amorphous InGaZnO4 surface at a coverage of 6.9 OH per nm², Cl atom (in Cl3HOTa; bonded to Ta) of the adsorbed product of the step O-TaCl4* + H2O → O-TaCl3(OH)* + HCl (earlier: TaCl5 binds at O-H and loses Cl as HCl), coverage 0.86 per nm² by PBEsol ΔSCF on r2SCAN+rVV10 geometries (remark: its lab check passed, but had no case like this; one small patch, and a learned potential made the glass; the surface is metastable, as it has a lower form; the product may have lower forms) -> core-level Cl 2p3/2 binding energy (from the vacuum level of the adsorbate-free surface, calibrated to one measured line) 203.97 eV